Calculated properties

When a surface Ir atom (bonded to 9 Ir, and to Cl of the adsorbate; 1.2 Å below the adsorbate-free surface's top heavy atom; one of 3 alike) beside reacted SOCl2 (split into ClOS (on Ir and O) and Cl (on Ir)) on Ir(111)-(2×2) with 0.25 ML of O in fcc sites (at a coverage of 0.98/nm²) is calculated with r2SCAN+rVV10 (remark: other products may be lower), the minimum bond distance r_min(Ir–Ir) is 2.62 Å, the maximum bond distance r_max(Ir–Ir) is 2.77 Å and the Ir(surface)-Cl(adsorbate) bond distance is 2.45 Å.